Computed values

* Ag7 Cu1 [P4/mmm, #123], +2% biaxial strain in the (110) plane: PBEsol electronic DOS in a window of about ±0.2 eV centered on the Fermi energy 0.283 states/eV per atom, E_strain 4.343 meV per atom, mean biaxial stress (tension positive) 2.170 GPa
* ScFeCr2O6 [R3]: r2SCAN (remark: not the ground state) largest atomic spin magnetic moment 4.136 μB, median energy of optical excitations 6.160 eV
* Ge2 S1 Te1 [Pmc21, #26]: SevenNet-l3i5 (machine-learned potential) (remark: doubtful: it relaxed to a cell whose proportions differ from the given one's by over 8%) average volume per atom 27.5 A^3/atom
* CuInGa4Se8 [P-42m]: PBEsol calculated minimum direct band gap 0.393 eV